{"formula": "O2 Ti1", "sg": "P21/c", "expt.": "O2 Ti1 (rutile, P42/mnm): bulk modulus = 217.1 GPa (adiabatic)", "xc": "r2SCAN meta-GGA", "bulk modulus [GPa]": 226}
{"formula": "Ca3 O13 Sr2 V3", "sg": "P-6", "xc": "r2SCAN+rVV10", "net magnetization [μB/atom]": 0.0}
{"formula": "O1 Ti3(11-21)", "sg": "P6/mmm", "xc": "r2SCAN meta-GGA", "E_surf [J/m2]": 2.3}
{"formula": "Cl4 Ge1 Mo1 S2", "sg": "P312", "xc": "r2SCAN+rVV10", "theoretical band gap E_g [eV]": 1.7}
{"formula": "Pt15 Sn2 Ta2 Tm1(001)", "sg": "I4/mmm", "xc": "the study of adsorption in HSE06 (starting from r2SCAN's structures)", "hybrid-DFT (HSE06) adsorption energy for *H [eV]": -0.63, "hybrid-DFT (HSE06) adsorption energy for *S [eV]": -2.11, "hydrogen adsorption energy minus sulfur adsorption energy with the HSE06 hybrid functional [eV]": 1.48}
{"formula": "Nb12 Sb7 Te21", "sg": "R3m", "case": "H interstitial", "xc": "r2SCAN meta-GGA", "binding energy of a single interstitial H atom [eV]": -1.01, "partial atomic volume of a single added H atom [Å3]": 4.7, "H-induced change in net cell magnetic moment (one atom added) [Bohr magnetons]": 0.00}
{"formula": "Al1 Ga1 Mo1(021)", "sg": "Cmcm", "xc": "r2SCAN meta-GGA", "work function φ [eV]": 4.2}
{"formula": "N4 Si1 Sn1 Zn2(010)", "sg": "Pmn21", "xc": "HSE06, as a correction to r2SCAN+rVV10", "ionization energy of the lowest-energy surface (HSE06) [eV]": 6.10, "electron affinity χ calculated with HSE06 [eV]": 3.51}